| crystal | case | theory | remark | F(adsorbate)-Ti(surface) bond distance [Å] | height along the surface normal, measured from the adsorbate-free slab's topmost heavy atom [Å] |
|---|---|---|---|---|---|
| pristine C54 TiSi2(001) | F atom (bonded to Ti of the surface; one of 2 alike) of reacted F2 (split into 2 × F (on Ti)), coverage 0.64 per nm² | r2SCAN+rVV10 | the thin slab distorts; the surface is metastable, as it has a lower form; other products may be lower | 1.80 | 1.9 |